{"compound": "α-cristobalite SiO₂(101) surface with 4.9 single silanol groups/nm²", "system": "reaction O-Si(SiCl3)Cl2* + N2H4 → O-Si(SiCl3)Cl(NHNH2)* + HCl (co-reactant's ligand exchange; following O-H* + Si2Cl6 → O-Si(SiCl3)Cl2* + HCl; the grafted Si is bonded to one O of the surface; SiCl3 = trichlorosilyl), A_cell = 1.63 nm²", "method": "RPBE//r2SCAN+rVV10", "remark": "not checked against measurements", "E(pre-reaction complex) − E(surface) − E(gas-phase reactant) [eV]": -0.30, "reaction energy from separated reactants to separated products [eV]": 0.19, "final-state energy with the by-product desorbed, referenced to the isolated reactants (best site found) [eV]": 0.13, "reaction energy ΔE from non-interacting reactants to adsorbed products, desorption not included [eV]": 0.26, "gaseous product desorption energy [eV]": -0.07}